Simulation summary

We ran SCAN on a neutral S vacancy (site 2 of 3) in Pb3Cd2S5 (space group C2/m) (30-atom cell) and found that its theoretical maximum bandgap in the neighbourhood of the Fermi energy is 0.514 eV and its theoretical energy separation between the highest filled and lowest empty states is 0.417 eV.

When Ti3Cu2Al (space group P4/mmm) is calculated with r²SCAN, the cell length a is 2.797 Å and the unit cell dimension c is 11.27 Å.

When Se_P in AsIn₅P₂Sb₂ (space group Cm, monoclinic) (1 in 6) is calculated with r²SCAN+D3(BJ)-ATM (remark: doubtful), the energy of substitution is 0.02 eV.

We ran HSE06 on the (112̄0) facet of HgMnSe₂ (space group R3̄m, rhombohedral) (6.7 Å film) and found that its work function is 5.19 eV.